With DFT-PBEsol, we obtain for randomly placed H atoms on N sites in Mo2N [I41/amd] (12.0 per 100 lattice sites, or 36% of the N sites) (remark: the perfect host distorts too; even the perfect host changes shape in PBEsol, so it may not keep this structure) a typical H–H NN distance of 2.80 Å, a typical distance d(H–N) to the closest N atom of 2.89 Å, a typical distance d(H–Mo) to the closest Mo atom of 2.00 Å, a typical N–N NN distance of 2.83 Å, a typical distance d(N–Mo) to the closest Mo atom of 2.07 Å and a typical Mo–Mo NN distance of 2.75 Å.